DFT results

transition-state theory on r2SCAN+rVV10 predicts that the reaction MoCl5 → MoCl4* + Cl* at a full inhibitor layer of butanoic acid (bound by nPrCOOH → C4H7O* + O* + ½ H2; 3.9 per nm²) on bare Mo(110) (1.54 nm² cell, gas at 10 Pa) (remark: not checked against measurements; from a constrained structure, not a true saddle; other bonds change too; the inhibitors move aside, over an unknown barrier; the top may be a constrained point on the way into the layer; with estimated vibrations) has a base-10 logarithm of the reverse rate coefficient in s⁻¹ at 400 °C of 8.7.